DFT results

According to HSE12, KRhSe2 (R3m) (-1.5% biaxial strain in the (0001) plane) (remark: doubtful: the k-points may have missed a band edge, or a crossing of bands) has a calculated E_gap of 2.07 eV.